DFT results

HSE06 predicts that Mg on Ga's site in β-Ga2O3 [C2/m] (charge +1, spin 1, on the Ga site with 6 O at a mean 2.00 Å, about C1 symmetry, nucleus: Ga with 4 O at 1.81 to 1.92 Å, 1.92 Å from the atom with the most spin) (remark: the isotropic part lacks core polarization) has a ⁶⁹Ga principal hyperfine coupling constant (smallest in magnitude) of -37.1 MHz, a ⁶⁹Ga A-tensor eigenvalue of intermediate magnitude of -39.4 MHz and a ⁶⁹Ga principal hyperfine coupling constant (largest in magnitude) of -41.0 MHz.
HSE06 predicts that interstitial Fe in wurtzite GaN [P63mc] (charge +1, spin 3/2, about C3v symmetry, nucleus: Ga with 4 N at 1.94 to 1.95 Å, 4.04 Å from the atom with the most spin, mean of 3 alike) (remark: the isotropic part lacks core polarization) has a ⁶⁹Ga principal hyperfine coupling constant (smallest in magnitude) of 28.7 MHz, a ⁶⁹Ga A-tensor eigenvalue of intermediate magnitude of 28.8 MHz and a ⁶⁹Ga principal hyperfine coupling constant (largest in magnitude) of 33.2 MHz.